Simulation summary

[r2SCAN] tetragonal CaNiRuGa2 (#119): zz component of the Ga electric-field-gradient tensor in its principal axis system = -5.99 ×10²¹ V/m², Ga quadrupolar asymmetry parameter η_Q = 0.33, Ga quadrupolar coupling magnitude = 24.8 MHz, highest Ga NQR frequency = 12.6 MHz
[r2SCAN] La2RuAuIn (P21/m): ε″ (interband, 3 eV) = 14, ε″ (interband, 5 eV) = 8.1
[r2SCAN] HoH2 (Fm-3m): free-carrier plasma energy without interband screening = 4.93 eV, position of the lowest plasmon resonance = 1.75 eV, onset of interband transitions = 2.21 eV, width of the transparency window above the plasmon = 0.46 eV, solar absorptance at zero transmittance = 47 %, T_vis of a 10 nm film = 79 %
[r2SCAN] trigonal CaTiTeO6 (#163): closest Te–O contact distance = 1.93 Å, closest Ti–O contact distance = 1.97 Å, closest Ca–O contact distance = 2.40 Å